First-principles data

With transition-state theory on HSE06-D3(BJ)//r²SCAN+rVV10, we obtain for the reaction O-SiH2Me* + H2O → O-SiHMe(OH)* + H2 (co-reactant's ligand exchange; following O-H* + SiH3Me → O-SiH2Me* + H2; the grafted Si is bonded to one O of the surface) on SiO2 (amorphous, OH coverage 4.1 nm⁻²) (simulation cell of area 1.45 nm²) (remark: r2SCAN+rVV10 missed its lab check on barriers; one patch of a glass that a learned potential made) a decadic logarithm of the unimolecular rate constant (s⁻¹) for reaction of the adsorbed complex at 300 °C of 0.3 and a decadic logarithm of the unimolecular rate constant (s⁻¹) for reaction of the adsorbed complex at 400 °C of 1.8.